compound  space group  theory  ⟨dNN⟩ (Pd site, 13-fold coordination) [angstrom]
PdCoSi  Pm  PBEsol  2.709
ordered Pd2Ge0.25Si0.75  Pm  PBEsol  2.820